wurtzite AlN with Ga on 8.33% of the cation sites and Lu on 8.33% of the cation sites, stress-free, one quasi-random Al40Ga4Lu4N48 cell, lowest unconstrained path found for polarization reversal in 48 formula units by r2SCAN (remark: not checked against measurements) => ferroelectric switching barrier 82.6 meV per formula unit
gaseous Ti(OMe)4(SMe2), name: (dimethyl sulfide)tetramethoxotitanium by ωB97M-V without VV10//ωB97X-D3(BJ) => μ 1.05 D
MeOH adsorbed on hydroxylated α-Al2O3(0001), with 5.1 terminal OH and 5.1 bridging OH per nm², coverage 0.73 × 10¹⁴ cm⁻², molecular state by r2SCAN+rVV10 (remark: a bond of the surface opens) => shortest O_ads–Al_surf bond distance 1.97 Å, shortest H···acceptor distance in an O-H···O hydrogen bond from the adsorbate 1.96 Å, maximum adsorption-induced C–O bond length change 0.027 Å, maximum adsorption-induced O–H bond length change 0.027 Å, maximum adsorption-induced C–H bond length change -0.009 Å
the aqueous cleavage of the Si-Br bond of Si(SiH3)3-Br (a cluster model of silicon after a halogen's etch) by HF2⁻, 3 further explicit waters, etchant at 1 mol/L, associative path by r2SCAN-D4/SMD//B3LYP-D4 (remark: this method missed its lab check; rough, as its top isn't a saddle) => overall free-energy barrier ΔG‡ (25 °C, largest climb from the reactants or any earlier minimum) 21.7 kJ/mol, lg(k/s⁻¹) per bond from Eyring theory at 25 °C and c(etchant) = 1 mol/L 9.0